Calculated properties

Crystal  Symmetry  Case  Functional  Result
SrZn2As2  P-3m1  -  Boltzmann equation in r2SCAN  κ$_L$ anisotropy (max/min) at 300 K from the r²SCAN phonon BTE 1.78; lowest directional κ$_L$ at 300 K (r2SCAN, phonon BTE) 3.29 W/m-K; r2SCAN average phonon linewidth-to-frequency ratio at 300 K 2.1 %; mean κ$_{lat}$ at T = 300 K obtained by solving the phonon Boltzmann equation with r2SCAN force constants 5.01 W/m-K
SrAl$_2$As$_2$O$_7$  R32, #155  (10$\bar{1}$4)-oriented surface  DFT-r2SCAN  specific surface energy 0.95 J m-2